DFT results

B substituting for Pt in an off-center position in PtSi (platinum silicide) (space group Pnma) was studied in DFT (r2SCAN) (remark: not checked against measurements; the crystal distorts easily, so it may depend on the cell; a host atom left its site as it relaxed), where its formation energy relative to that of B's most stable site (extreme Pt-rich limit, where a native defect costs no energy) equals 0.48 eV, its formation energy relative to that of B's most stable site (extreme Si-rich limit, where a native defect costs no energy) equals 0.00 eV and its formation energy relative to that of B's most stable site (chemical potentials midway between their two extremes) equals 0.00 eV.
Within RPBE, interstitial B in Rh (space group Fm-3m) (remark: not checked against measurements) is found to have a formation energy relative to that of B's most stable site of 0.00 eV.